Computed values

formula & symmetry & system & theory & remark & defect formation enthalpy ΔH$_{f}$ [eV] \\
\hline
Ba$_{2}$TiRuO$_{6}$ & P4/mmm, #123 & neutral missing oxygen atom (next to 1 Ru and 1 Ti), 40-atom cell, from the pure elements & PBEsol & - & 3.97 \\
Ti5MoCu2 & I4/mmm & neutral Cu vacancy, 32-atom cell, from the pure elements & PBEsol & - & 1.53 \\
Cd$_{5}$ZnS$_{2}$Te$_{4}$ & P1, #1 & neutral missing sulfur atom (next to 4 Cd), 24-atom cell, from the pure elements & BEEF-vdW & doubtful: it includes the strain energy of another functional's geometry & 2.17 \\
La$_{5}$Ge$_{2}$Te & Fmmm, #69 & neutral tellurium self-interstitial, 32-atom cell, from the pure elements & BEEF-vdW & doubtful: it includes the strain energy of another functional's geometry & 0.22 \\
CoPtZn$_{2}$ & P4/mmm, #123 & neutral missing cobalt atom, 32-atom cell, from the pure elements & MACE-MPA-0 (machine-learned potential) & - & 0.20 \\
TaNb$_{5}$As$_{2}$P$_{4}$ & Cm, #8 & neutral tantalum antisite on the niobium site (site 4 of 5), 36-atom cell, from the pure elements & r2SCAN & - & 0.22 \\
TaVSi$_{2}$As$_{2}$ & P4mm, #99 & neutral tantalum antisite on the arsenic site (next to 4 As, 4 Ta and 1 V), 24-atom cell, from the pure elements & MACE-MPA-0 (machine-learned potential) & - & 2.63 \\
ZnInF$_{5}$ & C2/c, #15 & neutral missing indium atom, 28-atom cell, from the pure elements & BEEF-vdW & doubtful: it includes the strain energy of another functional's geometry & 11.82 \\
LaTiGe$_{3}$ & P6$_{3}$/mmc, #194 & neutral missing germanium atom, 30-atom cell, from the pure elements & HSE06 & doubtful: it includes the strain energy of another functional's geometry & 2.12 \\
ordered Sn$_{0.5}$Ge$_{0.25}$Si$_{0.25}$ & Pm, #6 & neutral germanium antisite on the silicon site (next to 1 Ge and 3 Sn), 24-atom cell, from the pure elements & r2SCAN & - & -0.21 \\
CaYPt$_{2}$ & P4/mmm, #123 & neutral calcium antisite on the yttrium site, 32-atom cell, from the pure elements & BEEF-vdW & doubtful: it includes the strain energy of another functional's geometry & 0.63 \\
TiSnTaS$_{6}$ & Cm, #8 & neutral sulfur self-interstitial, 27-atom cell, from the pure elements & r2SCAN & doubtful: it includes the strain energy of another functional's geometry & 1.97 \\
Ca$_{2}$Zn$_{3}$Ga$_{4}$Si & P$\bar{4}$m2, #115 & neutral missing zinc atom (5-fold site), 30-atom cell, from the pure elements & PBEsol & - & 0.82 \\
ordered Sn$_{0.375}$Ge$_{0.5625}$Si$_{0.0625}$ & Cm, #8 & neutral missing tin atom (site 6 of 6), 32-atom cell, from the pure elements & SevenNet-0 (machine-learned potential) & doubtful: a label or description may not fit the structure that was computed & 0.65 \\
Pt$_{2}$GeSi$_{2}$ & P$\bar{1}$, #2 & neutral missing platinum atom (9-fold site), 30-atom cell, from the pure elements & mBEEF & doubtful: it includes the strain energy of another functional's geometry & 3.21 \\
La2AgGa2 & C2/m & neutral La vacancy (11-fold site), 30-atom cell, from the pure elements & rMS-RPBEl & doubtful: it includes the strain energy of another functional's geometry & 3.05 \\